First-principles data

- ordered AlP₀.₁₂₅As₀.₃₇₅Sb₀.₅ (space group C2): MACE-MPA-0 (machine-learned potential) (remark: without LO-TO splitting) highest zone-center phonon frequency 366 cm⁻¹